Crystal, Case, Theory, As 4p share of the extra electron's orbital in the relaxed anion [%], Cl 3p share of the extra electron's orbital in the relaxed anion [%], Root-mean-square radius of the extra electron's orbital in the relaxed anion [Å]
gaseous AsCl2(NiPr2), name: dichloro(diisopropylamino)arsine, ωB97M-V//ωB97X-D3(BJ), 73, 21, 1.9